* an O vacancy near the interface of amorphous Hf0.5Zr0.5O2 on amorphous SiO2, 5.6 Å into the amorphous Hf0.5Zr0.5O2 from interface 1, at a site bonded to 3 Zr: r²SCAN (remark: one site in one model; the glass itself may hold the carrier; not converged with the cell's size; a lower structure may be missing; the same calculation in HSE06 missed its lab check) transition level above valence band of amorphous Hf0.5Zr0.5O2 (+2/+1) 3.31 eV